Calculated properties

Si diffusion along the Σ7 (21-30)[0001] symmetric tilt grain boundary in hcp Ru by RPBE (remark: the same calculation in r2SCAN missed its lab check) => relative energy of substitutional Si, referenced to the most stable Si state there 0.00 eV, excess energy of the Si_Ru–V_Ru defect complex over the most favorable Si state there 0.67 eV, relative energy of the Si interstitial or interstitialcy, referenced to the most stable Si state there 0.85 eV